Simulation summary

Task: estimate the r²SCAN+rVV10 result for a (101) slab of Na<sub>3</sub>V<sub>2</sub>Mn<sub>2</sub>H<sub>12</sub> [P-4, #81] (remark: perhaps lowered by a distortion).
Answer: surface energy 0.8 J/m²

Task: estimate the r²SCAN+rVV10 result for B<sub>4</sub>CN<sub>4</sub> [R-3c, #167].
Answer: average volume per atom 9 Å³/atom

Q: What does G₀W₀@r²SCAN give for ZnGe<sub>2</sub>(NH<sub>3</sub>)<sub>2</sub>(CH<sub>3</sub>)<sub>2</sub>SeS<sub>3</sub> [P1, #1]?
A: The minimum direct G0W0 band gap (r2SCAN starting point) is 4.09 eV and the smallest vertical gap minus band gap by single-shot GW on r2SCAN orbitals is 0.00 eV.

Task: estimate the r2SCAN meta-GGA result for LiLa4ScTiO10 [P21].
Answer: incompressibility 100 GPa